Computed values

An In atom (bonded to 4 O; 3.80 Å from the defect) at an O vacancy (charge +2; the missing O was bonded to 2 In, 1 Ga and 1 Zn; nearest metals Zn at 2.0 Å, In at 2.4 Å, Ga at 2.6 Å, In at 2.8 Å and Zn at 3.2 Å) in amorphous InGaZnO4 (cooled at 3 K/ps) was studied in HSE06 on r2SCAN geometries (remark: such values missed their lab check, which had only other elements; a learned potential made the glass), where its quadrupole coupling C_Q of ¹¹⁵In equals -226 MHz.